## MoI* + H* -> Mo* + HI* on molybdenum(110)
optB88-vdW//rev-vdW-DF2 results
remark: this method puts whole depositions too far uphill
ΔE of reaction with adsorbates at infinite separation: 2.32 eV

## In-Ga-Zn oxide (amorphous, 5:1:3 metal atomic ratio), H atom (neighbours In at 1.85 Å (which has 5 O), In at 2.05 Å (5 O); nearest O at 2.83 and 2.91 Å) at an O vacancy holding one H (charge +1; as H on metal; the missing O was bonded to 3 In and 1 Zn; nearest metals In at 2.0 Å, In at 2.4 Å, In at 2.5 Å, Zn at 2.9 Å and In at 3.4 Å)
HSE06 on r2SCAN geometries results
remark: such values missed their lab check, which had only other elements; a learned potential made the glass; the structure isn't a minimum in HSE06
²H quadrupole coupling C_Q (eQV_zz/h): 0.060 MHz
EFG tensor asymmetry: 0.13

## GaF₃ (bulk) (R-3c), etch reaction GaF3(s) + 2 H(Me2amd)(g) → GaF(Me2amd)2(g) + 2 HF(g) (Me2amd = N,N'-dimethylacetamidinate)
RPBE//r2SCAN+rVV10 results
remark: only r2SCAN+rVV10 has a lab check's verdict
total reaction energy per atom removed: 1.11 eV

## amorphous MoO₃ slab with a surface OH density of 4.1 per nm², modeling the native oxide on molybdenum, reaction SiMe2(NMe2)2 → SiMe2(NMe2)* + NMe2* (SiMe2(NMe2)2 = bis(dimethylamino)dimethylsilane), 1.46 nm² supercell
rev-vdW-DF2//r2SCAN+rVV10 results
remark: r2SCAN+rVV10 missed its lab check on barriers; a structure isn't fully relaxed; an electron probably moves on adsorption; one patch of a glass that a learned potential made; the adsorbed molecule is an ion
ΔE‡ (from the adsorbed state): 0.97 eV